Computed values

Formula  System  Functional  Remark  Lowest unoccupied eigenvalue of the reacted slab, referenced to the vacuum level, with no gas-phase products present [eV]
H-covered Si(111) with one adatom bound to each topmost Si  etch step (*Si)SiCl3 + H2O(g) → *SiH + SiCl3(OH)(g) (H2O breaking the last Si-Si back bond), computational cell spanning 1.15 nm² in the surface plane  r2SCAN+rVV10  its k-points omit Γ, so the gap may be too wide  -3.62